Within HSE06 on r2SCAN geometries, a Zn atom (bonded to 4 O; to 3 O without the defect; 2.75 Å from the defect) at an O vacancy (charge +2; the missing O was bonded to 4 Zn; nearest metals Zn at 1.9 Å, Zn at 2.4 Å, Zn at 2.7 Å, Zn at 2.8 Å and Ga at 3.1 Å) in amorphous GaZnO_x (Ga/Zn = 1/5) (remark: such values missed their lab check; a learned potential made the glass; includes a lasting rearrangement of the glass) is found to have a quadrupole coupling C_Q of ⁶⁷Zn of 35.9 MHz.
Within r2SCAN with semicore states, a Zn atom (bonded to 4 O at 1.93 to 2.07 Å) in amorphous phase of In-Ga-Zn-O with 3:1:2 cation stoichiometry (defect-free, quenched sample 3) (remark: such values missed their lab check; a learned potential made the glass) is found to have a quadrupole coupling C_Q of ⁶⁷Zn of -22.4 MHz.
A Zn atom (bonded to 4 O; 3.44 Å from the defect) at an O vacancy (charge 0; the missing O was bonded to 2 In and 2 Zn; nearest metals In at 2.0 Å, Zn at 2.0 Å, Zn at 2.1 Å, In at 2.4 Å and Zn at 3.4 Å) in amorphous InZnO_x (In/Zn = 1/2) was studied in LAK on r2SCAN geometries (remark: such values missed their lab check; a learned potential made the glass; it may ionize in a larger cell), where its quadrupole coupling C_Q of ⁶⁷Zn equals 17.1 MHz.
Within LAK on r2SCAN geometries, a Zn atom (bonded to 4 O; 1.88 Å from the defect) at an O vacancy (charge +2; the missing O was bonded to 2 Ga and 1 Zn; nearest metals Zn at 1.9 Å, Ga at 2.1 Å, Ga at 2.7 Å, In at 3.6 Å and Ga at 3.8 Å) in amorphous InGaZnO$_4$ (remark: such values missed their lab check; a learned potential made the glass; includes a lasting rearrangement of the glass) is found to have a quadrupole coupling C_Q of ⁶⁷Zn of -23.4 MHz.
Within r2SCAN, a Zn atom (bonded to 3 O and 1 H; to 4 O without the defect; 1.81 Å from the defect) at an O vacancy holding two H (charge +2; as one H on metal and a hydroxyl; the missing O was bonded to 1 In and 3 Zn; nearest metals Zn at 2.0 Å, Zn at 2.3 Å, Zn at 2.4 Å, In at 2.4 Å and Zn at 3.2 Å) in amorphous InZnO_x (In/Zn = 1/3) (remark: such values missed their lab check; a learned potential made the glass) is found to have a quadrupole coupling C_Q of ⁶⁷Zn of 28.9 MHz and a field-gradient asymmetry η of 0.49.
Within LAK on r2SCAN geometries, a Zn atom (bonded to 4 O; 3.12 Å from the defect) at interstitial H (charge -1; as a hydroxyl; nearest metals Zn at 2.5 Å, Zn at 2.5 Å, Zn at 2.5 Å, Zn at 2.6 Å and Zn at 3.1 Å) in amorphous phase of In-Ga-Zn-O with 1:1:4 cation stoichiometry (remark: such values missed their lab check; a learned potential made the glass; metals trap two of the electrons, and in HSE06 such forms are almost never as stable as charge +1) is found to have a quadrupole coupling C_Q of ⁶⁷Zn of 19.5 MHz.
A Zn atom (neighbours O at 2.01, 2.01, 2.09, 2.10 and 2.21 Å; nearest metal Ga at 2.88 Å; 2.74 Å from the defect) at an O vacancy (charge +2; the missing O was bonded to 2 In and 1 Zn; nearest metals In at 2.2 Å, In at 2.5 Å, Zn at 2.7 Å, Ga at 3.4 Å and Ga at 3.5 Å) in amorphous In-Ga-Zn oxide (In:Ga:Zn = 1:3:2) was studied in LAK on r2SCAN geometries (remark: such values missed their lab check; a learned potential made the glass; includes a lasting rearrangement of the glass), where its quadrupole coupling C_Q of ⁶⁷Zn equals 30.4 MHz and its field-gradient asymmetry η equals 0.07.
A Zn atom (bonded to 5 O; 2.59 Å from the defect) at interstitial H (charge -1; as a hydroxyl; nearest metals Zn at 2.5 Å, Zn at 2.6 Å, In at 2.6 Å, In at 2.6 Å and In at 2.8 Å) in amorphous InZnO_x (In/Zn = 2/1) was studied in r2SCAN (remark: such values missed their lab check; a learned potential made the glass; it may ionize in a larger cell; metals trap two of the electrons, and in HSE06 such forms are almost never as stable as charge +1; includes a lasting rearrangement of the glass), where its quadrupole coupling C_Q of ⁶⁷Zn equals -3.1 MHz and its field-gradient asymmetry η equals 0.11.
A Zn atom (bonded to 4 O; 3.42 Å from the defect) at an O vacancy holding one H (charge -1; as H on metal; the missing O was bonded to 2 Ga and 2 Zn; nearest metals Ga at 1.3 Å, Zn at 1.8 Å, Zn at 2.0 Å, Zn at 3.1 Å and Ga at 3.6 Å) in amorphous phase of In-Ga-Zn-O with 1:3:6 cation stoichiometry was studied in r2SCAN (remark: such values missed their lab check; a learned potential made the glass; metals trap two of the electrons, and in HSE06 such forms are almost never as stable as charge +1; includes a lasting rearrangement of the glass), where its quadrupole coupling C_Q of ⁶⁷Zn equals 25.8 MHz and its field-gradient asymmetry η equals 0.33.
A Zn atom (bonded to 4 O at 1.93 to 2.04 Å) (the higher in coupling of 2 such) in amorphous phase of In-Ga-Zn-O with 5:1:3 cation stoichiometry (defect-free, quenched sample 3) was studied in LAK on r2SCAN geometries (remark: such values missed their lab check; a learned potential made the glass), where its quadrupole coupling C_Q of ⁶⁷Zn equals 20.7 MHz.
A Zn atom (neighbours O at 1.94, 2.01, 2.06 and 2.13 Å; H at 1.91 Å; nearest metal Zn at 2.99 Å; 1.91 Å from the defect) at interstitial H (charge -1; as H on metal; nearest metals Zn at 1.9 Å, In at 1.9 Å, In at 2.1 Å, In at 3.2 Å and In at 3.3 Å) in amorphous In-Ga-Zn oxide (In:Ga:Zn = 2:2:1) was studied in LAK on r2SCAN geometries (remark: such values missed their lab check; a learned potential made the glass; usually not the lowest form at this charge; the sign means little, as η is near 1), where its quadrupole coupling C_Q of ⁶⁷Zn equals -18.6 MHz and its field-gradient asymmetry η equals 0.96.
Within HSE06 on r2SCAN geometries, a Zn atom (bonded to 4 O and 1 H; to 5 O without the defect; 1.99 Å from the defect) at an O vacancy holding one H (charge -1; as H on metal; the missing O was bonded to 2 In and 1 Zn; nearest metals In at 2.0 Å, Zn at 2.3 Å, In at 2.5 Å, Ga at 2.8 Å and Ga at 3.4 Å) in amorphous In-Ga-Zn oxide (In:Ga:Zn = 3:2:1) (remark: such values missed their lab check; a learned potential made the glass; it may ionize in a larger cell; metals trap two of the electrons, and in HSE06 such forms are almost never as stable as charge +1) is found to have a quadrupole coupling C_Q of ⁶⁷Zn of 22.6 MHz.
Within HSE06 on r2SCAN geometries, a Zn atom (bonded to 5 O at 1.93 to 2.48 Å) in amorphous In-Ga-Zn oxide (In:Ga:Zn = 4:2:3) (defect-free, quenched sample 5) (remark: such values missed their lab check; a learned potential made the glass) is found to have a quadrupole coupling C_Q of ⁶⁷Zn of -18.4 MHz.
A Zn atom (bonded to 5 O; 2.54 Å from the defect) at interstitial H (charge -1; as a hydroxyl; nearest metals Zn at 2.4 Å, Zn at 2.5 Å, Zn at 2.5 Å, Zn at 2.5 Å and Zn at 2.6 Å) in amorphous InZnO_x (In/Zn = 1/5) was studied in LAK on r2SCAN geometries (remark: such values missed their lab check; a learned potential made the glass; it may ionize in a larger cell; metals trap two of the electrons, and in HSE06 such forms are almost never as stable as charge +1), where its quadrupole coupling C_Q of ⁶⁷Zn equals 25.6 MHz.
A Zn atom (bonded to 4 O and 1 H; to 5 O without the defect; 1.86 Å from the defect) at an O vacancy holding one H (charge +1; as H on metal; the missing O was bonded to 1 In, 1 Ga and 1 Zn; nearest metals Ga at 1.7 Å, Zn at 1.9 Å, In at 2.9 Å, Zn at 3.5 Å and Ga at 3.5 Å) in amorphous phase of In-Ga-Zn-O with 1:2:1 cation stoichiometry was studied in r2SCAN (remark: such values missed their lab check; a learned potential made the glass; includes a lasting rearrangement of the glass), where its quadrupole coupling C_Q of ⁶⁷Zn equals 13.1 MHz and its field-gradient asymmetry η equals 0.57.
A Zn atom (bonded to 4 O; 3.08 Å from the defect) at an O vacancy (charge +2; the missing O was bonded to 1 Ga and 3 Zn; nearest metals Ga at 2.1 Å, Zn at 2.2 Å, Zn at 2.4 Å, Zn at 3.1 Å and Zn at 3.1 Å) in amorphous GaZnO_x (Ga/Zn = 1/2) was studied in HSE06 on r2SCAN geometries (remark: such values missed their lab check; a learned potential made the glass), where its quadrupole coupling C_Q of ⁶⁷Zn equals -25.4 MHz.